formula, symmetry, case, theory, remark, result, measured
TiOCl, Pmmn, "sheet, 1 layer", r2SCAN+D3(BJ), -, density of states within about 0.2 eV of the Fermi energy 0.508 states/eV per atom, -
hexagonal close-packed Sr, -, "(10-10) surface plane, film 14.5 angstroms in thickness", r2SCAN+D4, doubtful: it includes the strain energy of another functional's geometry, surface energy 0.41 J m-2, -
TiNiSi2, Pmn21, "(100) surface, 5.7 Å film", r2SCAN+rVV10, doubtful: it includes the strain energy of another functional's geometry, surface energy 1.79 J m-2, -
monoclinic Hf3ZrTi2N6, Pm, -, DFT (PBEsol), -, "density of states within about 0.4 eV of the Fermi energy 0.349 states/eV per atom; energy of mixing ΔE_mix (reference states: HfTiN2 and HfZrN2, both in space group P2/m) 10.79 meV per atom", -
AlB2-type YB2, P6/mmm, "C(B) defect, 1-in-16 replacement", MACE-MPA-0 (machine-learned potential), -, substitution energy 0.48 eV, -
MgHg3Zn2O6, P3m1, "Al substituting for Zn (site 2 of 2), 1 in 6", r2SCAN+rVV10, -, substitution energy -4.37 eV, -
orthorhombic Ti2CrN3, Immm, "(001) surface plane, film 4.4 angstroms in thickness", r2SCAN meta-GGA, -, theoretical Eg 0.00 eV, -
hexagonal TiAl, P-6m2, -, DFT (PBEsol), -, lattice parameter along the a axis 2.850 Å; unit cell dimension c 4.618 Å; mass density 3.825 g/cc; mean NN distance 2.835 Å; separation of the closest pair of atoms 2.835 Å, TiAl (P4/mmm): density = 3.9 g/cm³
trigonal TiSnS3Se, P3m1, -, r2SCAN0, -, theoretical largest energy gap near the Fermi level 1.631 eV; theoretical E_gap (HOMO-LUMO) 1.631 eV, -
monoclinic Al5As2PSb2, C2, -, MACE-MPA-0 (machine-learned potential), -, "Hill shear modulus 32.35 GPa; E_Hill 83.84 GPa; highest zone-center phonon frequency of the computed cell 374.1 cm-1; energy of mixing ΔE_mix (reference states: Al5As3Sb2 and Al5P3Sb2, both in space group C2) 0.764 meV per atom", -
Si2CGe, R3m, -, DFT (PBEsol), -, density of states within about 0.2 eV of the Fermi energy 0.185 states/eV per atom, -
AlSb, F-43m, "(110) surface, 6.6 Å film", HSE06@PBE, -, theoretical Eg 0.63 eV, "bulk AlSb (zincblende, F-43m): band gap = 1.58 eV (300 K)"
monoclinic TiPd2PtSi3Ge, Pm, -, DFT (PBEsol), -, E_f -0.54 eV atom⁻¹, -
orthorhombic TaRuO4, Pmmm, -, DFT-LDA, -, theoretical Eg 0.00 eV, -
NbW2S6, Cm, "sheet, 1 layer", PBE+D3(BJ), -, E_f -0.93 eV atom⁻¹, -
InSb, -, "(100) film, about 8 Å thick, with Bi for the outermost Sb", DFT (PBE), -, density of states within about 0.2 eV of the Fermi energy 0.512 states/eV per atom, -